First-principles data

CaSn2Te3(10-10) (space group P-3m1, no. 164), thickness t = 3.9 Å
functional: HSE06+BSE
exciton binding energy (lowest direct state): 0.558 eV

Mg2CdZn2S5(100) (space group I-4m2, no. 119), thickness t = 5.9 Å
functional: r2SCAN+D3(BJ)-ATM
surface energy γ: 0.72 J m⁻²

MoW2ZrS6Te2 (space group Imm2, no. 44)
functional: DFT-r2SCAN
theoretical energy gap: 0.00 eV

CrB-type NbB (space group Cmcm), S substituting for B, 1 in 14
functional: DFT-r2SCAN
a-axis length: 3.313 angstrom
b-axis lattice constant: 8.765 angstrom
lattice constant c: 3.201 angstrom
average distance from the dopant site to its 2 nearest neighbors: 2.174 angstrom
ΔV_atom/V_atom: 1.755 %

Sr2Pb4TeSe5 (space group C2, no. 5)
functional: PET-OMat-S (machine-learned potential)
polycrystalline transverse sound velocity: 1.814 km/s
ΘD (elastic): 190.4 K

YAgS2(100) (space group C2, no. 5), thickness t = 6.6 Å
functional: r2SCAN+D3(BJ)-ATM
ionisation energy: 5.99 eV

Zr6AgIn (space group Pm-3, no. 200), gallium at the indium position (Ga_In), 1/4 substitution
functional: DFT-r2SCAN
density of states N(E) averaged over approximately EF ± 0.4 eV: 0.925 states/eV per atom

Ba4Mg3 (space group Cmmm, no. 65), aluminum at the magnesium position (Al_Mg), 1/12 substitution
functional: DFT-r2SCAN
energy of substitution: 0.04 eV

InGa6AlSb8 (space group P1, no. 1), neutral indium-on-gallium antisite (In_Ga) (site 6 of 6), relative to the pure elements, supercell of 32 atoms
functional: DFT-r2SCAN
E_form: 0.02 eV

AgInHfS3 (space group Cmcm), (010) surface, 22.5 Å film
functional: DFT-r2SCAN
remark: doubtful: it includes the strain energy of another functional's geometry
surface energy γ: 0.40 J m⁻²

Ga2SnBi2(101) (space group I4/mmm, no. 139), thickness t = 11.2 Å
functional: HISS
remark: doubtful
density of states N(E) averaged over approximately EF ± 0.2 eV: 0.394 states/eV per atom

Sc4Ni5Zn(110) (space group P4/mmm, no. 123), thickness t = 6.6 Å
functional: HSEsol
remark: doubtful: it includes the strain energy of another functional's geometry
surface energy γ: 1.50 J m⁻²

VPt12Au3 (space group P4/mmm), neutral O interstitial, 32-atom cell
functional: DFT-r2SCAN
density of states N(E) averaged over approximately EF ± 0.4 eV: 0.963 states/eV per atom

Ti3Se (space group I-4, no. 82)
functional: SevenNet-l3i5 (machine-learned potential)
K0: 109 GPa

SrPd2Au4 (space group I4/mmm, no. 139), neutral palladium vacancy defect (Vac_Pd), relative to the pure elements, supercell of 28 atoms
functional: r2SCAN+SOC
E_form: 1.33 eV

RhPt2Zn, (100)-oriented slab, approximately 8 Å in thickness, {110}-oriented in the parent tetragonal frame, iridium in place of the outermost platinum
functional: DFT (LDA)
WF: 5.53 eV